PBE predicts that tetragonal BaRu2Bi2 (I4/mmm) has a formation energy from the elements of -0.1 eV/atom.
PBE+U predicts that orthorhombic RbKNiF5 (Cmcm) has a formation energy from the elements of -2.5 eV/atom.
LDA predicts that TiMoN2 (P3m1) (remark: doubtful: it includes the strain energy of another functional's geometry) has a formation energy from the elements of -1.1 eV/atom.
MACE-MPA-0 (machine-learned potential) gives AlN a formation energy from the elements of -1.5 eV/atom. Measurements on it find a formation enthalpy of -318.6 kJ/mol (hexagonal).
PET-OMAD-S (machine-learned potential) predicts that Mg3ZnS2Se2 (I4/mmm) has a formation energy from the elements of -1.1 eV/atom.
MACE-MPA-0 (machine-learned potential) predicts that ScB2N3 (Cm) has a formation energy from the elements of -1.1 eV/atom.
PBEsol predicts that orthorhombic ZrTi3O8 (Immm) has a formation energy from the elements of -3.2 eV/atom.
PBE gives LuYSc2O6 (R32) a formation energy from the elements of -3.4 eV/atom.
r2SCAN gives L12 Ni3Ge (Pm-3m) (remark: doubtful: it includes the strain energy of another functional's geometry) a formation energy from the elements of -0.3 eV/atom. As measured, Ni3Ge (Pm-3m) has a formation enthalpy of -117 kJ/mol.
revPBE predicts that tetragonal Lu2YAlO6 (I4/m) (remark: doubtful: it includes the strain energy of another functional's geometry) has a formation energy from the elements of -3.0 eV/atom.
MACE-MPA-0 (machine-learned potential) gives rhombohedral Al4P2AsSb (R3m) a formation energy from the elements of -0.4 eV/atom.
r²SCAN+rVV10+SOC predicts that monoclinic SeS2 (C2) (ordered P1 structure with 33% unlike-atom pairs) (remark: doubtful: it includes the strain energy of another functional's geometry) has a formation energy from the elements of 0.0 eV/atom.
MACE-MPA-0 (machine-learned potential) gives rhombohedral PbSnSb2 (R3m) a formation energy from the elements of 0.1 eV/atom.
MACE-MPA-0 (machine-learned potential) gives Ga2AlSbAs2 (P3m1) a formation energy from the elements of -0.3 eV/atom.
PBEsol predicts that hexagonal Pd4GeSn (P-6m2) has a formation energy from the elements of -0.5 eV/atom.
PBEsol predicts that orthorhombic Ba2SrZr3O9 (Cmmm) has a formation energy from the elements of -3.4 eV/atom.
PBE gives rhombohedral LuHfCr7 (R-3m) a formation energy from the elements of 0.2 eV/atom.
PBE predicts that orthorhombic TiSiO4 (Cmmm) has a formation energy from the elements of -2.7 eV/atom.
PBE predicts that rhombohedral Mg2InAl3O8 (R-3m) (remark: doubtful: it includes the strain energy of another functional's geometry) has a formation energy from the elements of -2.7 eV/atom.
PET-MAD-S 1.6+D3(BJ) (machine-learned potential) gives rhombohedral Sc3InAl4N8 (R-3m) a formation energy from the elements of -1.6 eV/atom.
PBE predicts that trigonal Pb3ZrSn2O9 (P-3m1) has a formation energy from the elements of -1.7 eV/atom.
PBE predicts that orthorhombic HfZr2GeO8 (Pmm2) has a formation energy from the elements of -2.8 eV/atom.
PBEsol gives rhombohedral PdCoOSe (R3m) a formation energy from the elements of -0.4 eV/atom.
PBE gives LaLuAl2O6 (I-42m) a formation energy from the elements of -3.2 eV/atom.